Calculated properties

Task: estimate the rev-vdW-DF2 result for K2Na2PdPtAs4 (C2/m) (remark: doubtful: it includes the strain energy of another functional's geometry).
Answer: mixing energy relative to KNaPdAs₂ and KNaPtAs₂ in the Cmcm structure -2.643 meV atom⁻¹